- hydroxylated β-Ga2O3 substrate, (010) face, OH site density 5.8 nm^-2 (terminal) and 5.8 nm^-2 (bridging), reaction O-SnBr3* + H2O → O-SnBr2(OH)* + HBr (co-reactant's ligand exchange; following O-H* + SnBr4 → O-SnBr3* + HBr; the grafted Sn is bonded to one O and two OH of the surface), lateral cell area of 1.37 nm²: r2SCAN+rVV10 zero-point vibrational energy (ZPVE) correction to the adsorption energy of the reactant before it reacts 0.14 eV, difference in zero-point energy between the separated products and the separated reactants (products minus reactants) -0.07 eV
- Si(110), with one H on each top Si atom, etch step (*Si)(*SiH)2SiBr + Br2(g) → (*Si)(*SiH)SiBr2 + *SiHBr (Br2 breaking the Si-Si chain bond), 1.25 nm² cell: r2SCAN+rVV10 zero-point vibrational energy (ZPVE) correction to the pre-reaction adsorption energy 0.01 eV
- bare α-Al2O3(0001), reaction GaEt3 → GaEt2* + Et* (dissociative adsorption), lateral cell size 1.37 nm²: r2SCAN+rVV10 ΔZPE of adsorption prior to reaction 0.04 eV, ZPVE correction to the reaction energy from separated reactants to the product 0.01 eV
- α-cristobalite SiO2(101) with 4.9 single silanols per nm², reaction O-GaEt2* + NH2 → O-GaEt(CH2CH2)* + NH3 (hydrogen abstraction by a radical; following O-H* + GaEt3 → O-GaEt2* + C2H6; the grafted Ga is bonded to one O and one OH of the surface), 1.63 nm² cell: r2SCAN+rVV10 (remark: no other adsorption site was searched) ΔZPE of adsorption prior to reaction 0.08 eV
- m-WO3(001) (clean), reaction ZnEt2 → ZnEt* + Et* (dissociative adsorption), lateral cell area of 1.08 nm²: r2SCAN+rVV10 (remark: crowded by its periodic images) zero-point vibrational energy (ZPVE) correction to the adsorption energy of the reactant before it reacts 0.02 eV
- clean MgO(100) slab, ligand transfer O* + PF5 → O-PF4* + F*, which hands F to a top Mg atom (originally bonded to 5 O), A = 1.41 nm² per surface cell: r2SCAN+rVV10 ΔZPE_ads (before reaction) 0.05 eV
- bare cubic TaN(100), distorted, etch step O2(g) → 2 O (each on 1 Ta) (O2 breaking its O-O bond), A = 1.54 nm² per surface cell: r2SCAN+rVV10 (remark: the ideal slab's distortion is peculiar to this cell) ΔZPE_ads (before reaction) 0.07 eV, ZPVE correction to ΔE_rxn (product relative to separated reactants) 0.07 eV